{"formula": "cubic gallium monoarsenide", "sg": "F-43m", "case": "biaxial tension, εxx = εyy, σzz = 0, z ⊥ (100)", "xc": "RPBE", "remark": "not checked against measurements", "biaxial σ_ideal (true stress, first peak) [GPa]": 9.40, "biaxial engineering strain at peak stress [%]": 20}